Calculated properties

Q: What does LAK give for AuInSn4 [I-4m2]?
A: The density of states within about 0.2 eV of the Fermi level is 0.522 states/eV per atom.

Task: estimate the LDA+SOC result for Zr2WAl2 [P4/mbm] (on the lattice of Zr2WSi2).
Answer: density of states within about 0.2 eV of the Fermi level 0.704 states/eV per atom

Task: estimate the HSEsol result for Ru3Co2 [I4/mmm] (+2.4% uniaxial strain along [001], other dimensions held) (remark: doubtful: the cells may be in different spin or electronic states, so their differences needn't come from the stated change).
Answer: density of states within about 0.2 eV of the Fermi level 0.531 states/eV per atom, spin polarisation near the Fermi level 4.86 % and largest spin moment on one atom 2.148 μB

Task: estimate the DFT-PBEsol result for VTiTaGe3 [Imm2] (at 15 GPa).
Answer: density of states within about 0.2 eV of the Fermi level 0.716 states/eV per atom

Task: estimate the DFT-HSE06 result for TaRu7 [Fm-3m].
Answer: density of states within about 0.2 eV of the Fermi level 0.626 states/eV per atom

Task: estimate the DFT-PBEsol result for LaAg2Zn [C2/c].
Answer: density of states within about 0.2 eV of the Fermi level 0.494 states/eV per atom

Task: estimate the DFT-HSE06 result for Al5N3PAs [R3m] (at 15 GPa).
Answer: density of states within about 0.2 eV of the Fermi level 0.105 states/eV per atom

Q: What does DFT-r2SCAN give for ZrMoWN3 [Imm2] (on the lattice of ZrMoCrN3)?
A: The density of states within about 0.2 eV of the Fermi level is 0.441 states/eV per atom.

Q: What does v2-sregTM give for Mn2Fe3Pt2Ni3 [P4/mmm] (remark: doubtful)?
A: The density of states within about 0.2 eV of the Fermi level is 0.651 states/eV per atom, the spin polarisation near the Fermi level is -4.07 % and the largest spin moment on one atom is 3.456 μB.

Q: What does WC give for CrRh [Pm-3m]?
A: The density of states within about 0.2 eV of the Fermi level is 1.254 states/eV per atom, the mean Fermi velocity is 2.771 10⁵ m/s, the spin polarisation near the Fermi level is 84.01 % and the largest spin moment on one atom is 2.435 μB.

Q: What does DFT-PBEsol give for ordered Mn2FeGe0.5Si0.5 [P-4m2] (remark: doubtful)?
A: The density of states within about 0.2 eV of the Fermi level is 0.397 states/eV per atom, the spin polarisation near the Fermi level is 66.21 % and the largest spin moment on one atom is 2.374 μB.

Q: What does DFT-HSE06 give for Ba3GeAlSn2 [Imm2] (-1.5% uniaxial strain along [100])?
A: The density of states within about 0.2 eV of the Fermi level is 0.457 states/eV per atom, the energy relative to the unstrained cell is 1.579 meV/atom and the uniaxial stress, positive in tension is -0.892 GPa.

Q: What does DFT-PBEsol give for PdFe5B2 [Immm]?
A: The density of states within about 0.2 eV of the Fermi level is 0.786 states/eV per atom, the spin polarisation near the Fermi level is -42.57 %, the shear modulus (Hill average) is 82.68 GPa, the Young's modulus (Hill average) is 220.1 GPa, the largest spin moment on one atom is 2.306 μB and the Poisson's ratio (Hill average) is 0.331.

Task: estimate the optB86b-vdW result for V2Cu [P-3m1].
Answer: density of states within about 0.2 eV of the Fermi level 1.235 states/eV per atom

Task: estimate the vdW-DF-cx result for La6In2N [Fm-3m].
Answer: density of states within about 0.2 eV of the Fermi level 0.906 states/eV per atom

Q: What does DFT (LDA) give for Mn3AsCl2Br [Pm]?
A: The density of states within about 0.2 eV of the Fermi level is 0.741 states/eV per atom, the spin polarisation near the Fermi level is -89.47 % and the largest spin moment on one atom is 4.463 μB.

Task: estimate the LAK result for TaNi3 [Pmmn] (-1.5% biaxial strain in the (001) plane).
Answer: density of states within about 0.2 eV of the Fermi level 0.567 states/eV per atom

Task: estimate the AM05 result for Mo2TiN [P6_3/mmc].
Answer: density of states within about 0.2 eV of the Fermi level 0.679 states/eV per atom

Task: estimate the DFT-HSE06 result for RhCo3Al4 [P4/mmm] (+2.25% uniaxial strain along [001]).
Answer: density of states within about 0.2 eV of the Fermi level 0.222 states/eV per atom

Q: What does DFT-PBEsol give for cubic Laves phase NbCo2 (+3% uniaxial strain along [001])?
A: The density of states within about 0.2 eV of the Fermi level is 1.585 states/eV per atom, the energy relative to the unstrained cell is 9.229 meV/atom and the uniaxial stress, positive in tension is 7.849 GPa.

Q: What does DFT-r2SCAN give for ordered Sr3Al0.5In0.5O [Fm-3m] (-1.5% biaxial strain in the (001) plane)?
A: The density of states within about 0.2 eV of the Fermi level is 0.815 states/eV per atom, the energy relative to the unstrained cell is 1.759 meV/atom and the mean in-plane stress, positive in tension is -0.739 GPa.

Task: estimate the DFT (LDA) result for Zn3Sn2Se2Te3 [C2/m].
Answer: density of states within about 0.2 eV of the Fermi level 0.242 states/eV per atom

Task: estimate the rSCAN result for MnP-type VS.
Answer: density of states within about 0.2 eV of the Fermi level 0.882 states/eV per atom

Q: What does WC give for Hf3Pt2NiAl3 [P-62m]?
A: The density of states within about 0.2 eV of the Fermi level is 0.295 states/eV per atom.